First-principles data

SbSiTe3 (R-3)
functional: DFT-r2SCAN
shear elastic modulus: 10 GPa
Young's modulus: 25 GPa

Zr4Cu2O (Fd-3m)
functional: DFT-r2SCAN
shear elastic modulus: 64 GPa
Young's modulus: 168 GPa

monoclinic SrSi7N10 (Pc)
functional: DFT-HSE06
computed VBM–CBM gap: 5.3 eV

Ti3Co20B6 (Fm-3m)
functional: DFT-r2SCAN
largest atomic magnetic moment: 1.52 Bohr magnetons
saturation magnetic polarisation J_s: 0.96 T
abs(P(E_F)): 24 %
lowest energy among non-FM spin configurations, referenced to FM: 62 meV per magnetic atom
experiment: Ti3Co20B6 (phase not stated): saturation moment per atom 0.469 μB (4.2 K, at 1.8 T)